First-principles data

An O atom (bonded to 1 Ga and 3 Zn; 2.99 Å from the defect) at an O vacancy (charge 0; the missing O was bonded to 1 Ga and 3 Zn; nearest metals Zn at 1.5 Å, Ga at 1.7 Å, Zn at 2.2 Å, Zn at 2.2 Å and Zn at 3.3 Å) in amorphous Ga-Zn-O with Ga:Zn = 1:2 was studied in HSE06 on r2SCAN geometries (remark: such values missed their lab check; a learned potential made the glass; the sign means little, as η is near 1), where its ¹⁷O NMR quadrupolar coupling parameter C_Q equals 1.65 MHz.

Within r²SCAN, the C_O-Zr_Hf complex in orthorhombic HfO₂ (Pca2₁, no. 29) (charge -2, at a 4-fold site of O, C1 symmetry, local vibrational mode: the only one) (remark: its lab check passed, but had no case like this) is found to have a ¹²C→¹³C isotope shift of the harmonic frequency for the defect's C atom of -26.7 cm-1.

a ligand-transfer intermediate in the gas-phase reaction WHF₅ + AlH₃ → WH₂F₄ + AlH₂F (on the singlet surface, new bonds made with the old ones still present) was studied in ωB97M-V//ωB97X-D3(BJ) (remark: not checked against measurements), where its H − H(separated reactants) at 298 K equals -171.8 kJ mol⁻¹.

The C_S-C_S complex in 2H-WS₂ (2H polytype, at the measured lattice, charge -1, D3h symmetry, local vibrational mode: the 2nd highest of 5, shared by the defect's C and C, 2-fold degenerate) was studied in RPBE, where its vibrational frequency in the harmonic approximation equals 676 cm-1.